Simulation summary

## PbB₂Te₄ (I422, no. 97)
DFT (PBEsol) results
remark: doubtful
CBM effective mass: 0.42 mₑ

## In₆PAs₅ (C222, no. 21)
PET-MAD-S 1.6 (machine-learned potential) results
formation energy per atom: -0.38 eV per atom

## Al₂SeS (P2₁/m, no. 11), on the lattice of Ga2SeS
rev-vdW-DF2 results
bulk modulus: 35 GPa

## ScSb (scandium antimonide) (P2₁3, no. 198)
PET-OMat-S (machine-learned potential) results
modulus of rigidity (Hill average): 41.39 GPa
aggregate Young's modulus Y (VRH): 103.0 GPa
elastic tensor component C11: 133.5 GPa
elastic tensor component C12: 33.92 GPa
elastic tensor component C44: 36.58 GPa
Poisson's ratio (Voigt–Reuss–Hill average): 0.244

## UIr₃B₂ (P6/mmm, no. 191)
HSE06 hybrid DFT results
total magnetic moment per atom: 0.34 Bohr magnetons per atom

## Hf6RuRh (I4/mmm)
HSE06 hybrid DFT results
mean atomic volume: 19.7 Å³ per atom

## AuGaS₂ (I-42d, no. 122), on the lattice of AgGaS2
r2SCAN meta-GGA results
computed band gap: 0.31 eV

## HfCoNiSi₂ (Cccm, no. 66), +2.4% biaxial strain in the (001) plane
DFT (PBEsol) results
mean atomic volume: 13.5 Å³ per atom

## LuAl₂GaN₄ (Cmmm, no. 65)
r2SCAN meta-GGA results
formation energy per atom: -1.11 eV per atom

## β-Ga2O3 (C2/m)
PBE0@PBE results
computed lowest direct bandgap: 4.739 eV
experimental value: smallest direct gap 4.9 eV (β, ARPES)

## Rb₂Cu₂HfTe₄ (C2/m, no. 12)
DFT (PBEsol) results
mean atomic volume: 28.6 Å³ per atom

## Mg₂AgH₅ (Cmcm, no. 63)
r2SCAN+D3(BJ) results
CBM effective mass: 0.62 mₑ